First-principles data

When a (130)-oriented ZrNiAl2 surface (Cmcm) (non-spin-polarized) is calculated with r2SCAN+rVV10, the surface energy is 2.09 J/m2.
We ran DFT (r2SCAN) on a (210)-oriented FeAl3N4 surface (P-43m) and found that its surface energy is 3.14 J/m2.